First-principles data

compound & case & method & net magnetic moment [μB per atom] \\
\hline
B20 CrGe & parallel spins & optB86b-vdW & 0.43 \\